r²SCAN ΔSCF run on diamond-cubic germanium, Sb_Ge–O_i pair, at the measured lattice, charge +1, atom: Ge with 1 O at 1.79 Å, 2 Ge at 2.41 to 2.42 Å and 1 Sb at 2.60 Å, 1.8 Å from the defect (remark: such values missed their lab check; one k-point can split like atoms by about 0.3 eV) finished: initial-state part of the Ge 2p shift (relative to the perfect crystal) = 0.44 eV, final-state (screening) part of the Ge 2p shift (relative to the perfect crystal) = 0.22 eV